Computed values

## AlSc₃ (space group Pm3̄m, No. 221)
vdW-DF2 results
elastic constant C44: 46.30 GPa
Poisson's ratio (Hill average): 0.243
longitudinal speed of sound in a polycrystal: 6.123 km/s
transverse speed of sound in a polycrystal: 3.569 km/s
elastic Debye temperature: 420.3 K

## Mo₃Ta₄ (space group C2/m, No. 12), +1% equibiaxial strain in (001)
PBEsol results
volume: 16.7 Å³/atom

## PdNi6Co3Sn2 (space group P-3m1)
PBEsol results
net moment: 0.49 μB/atom

## CrMo₈ (space group I4/mmm, No. 139), (001) biaxial strain, ε_∥ = +2%, ε_⊥ = 0
HSE12s results
computed band gap: 0.00 eV

## zinc nitride (Zn₃N₂) (space group P6₃/mmc, No. 194)
r2SCAN results
volume: 11.7 Å³/atom

## AgInS (space group R3̄m, No. 166)
r2SCAN results
remark: doubtful: the average over energy may be far from the value at the Fermi level itself, and can even change the other way
density of states within about 0.4 eV of the Fermi level: 0.156 states/eV per atom

## ordered Ta₀.₅Nb₀.₅Rh₃ (space group P4/mmm, No. 123)
MS1 results
reflectance at 589 nm: 62.35 %
refractive index at 589 nm: 5.496
extinction coefficient at 589 nm: 4.025
refractive index at 193 nm: 0.911
extinction coefficient at 193 nm: 2.384

## orthoenstatite-type magnesium metagermanate
r2SCAN+D3(BJ)-ATM results
hole mass (harmonic mean over directions): 6.328 m_e

## SnPtS3Te (space group P3m1)
HSE06 results
computed band gap: 0.00 eV

## Ag4C4N4Te3S (space group Pm), +4.5% biaxial strain in the (001) plane
evGW0@r2SCAN results
computed smallest direct gap: 3.065 eV
median energy of the optical transitions: 6.876 eV

## V₂CTe (space group P6₃/mmc, No. 194)
PBEsol results
volume: 13.4 Å³/atom

## Ni3Al5 (space group C2/m), -1.5% biaxial strain in the (001) plane
PET-OMat-S (machine-learned potential) results
energy relative to the unstrained cell: 2.775 meV/atom
mean in-plane stress, positive in tension: -2.221 GPa

## Ni₂Rh₅Fe (space group I4/mmm, No. 139)
PBEsol results
volume: 12.7 Å³/atom

## Ag₄SeF₂ (space group P2/m, No. 10)
r2SCAN results
energy of formation: -0.68 eV/atom

## BaGeS2O8 (space group R-3m)
r2SCAN results
hole mass (harmonic mean over directions): 1.671 m_e

## Ni₂Co₅Si₂Ge₂ (space group P3m1, No. 156)
PET-OMat-S (machine-learned potential) results
elastic constant C44: 52.27 GPa
Poisson's ratio (Hill average): 0.362
longitudinal speed of sound in a polycrystal: 5.568 km/s
transverse speed of sound in a polycrystal: 2.590 km/s
elastic Debye temperature: 381.6 K